First-principles data

| crystal | space group | system | method | theoretical minimum direct band gap [eV] | observed |
|---|---|---|---|---|---|
| potassium sodium chloride K2NaCl3 | #164 | +2.4% (0001) biaxial strain | GW (G₀W₀@PBE) | 7.721 | - |
| rock salt GaN | - | - | HSE | 4.096 | GaN (wurtzite, P63mc): band gap 3.4 eV (at Γ) |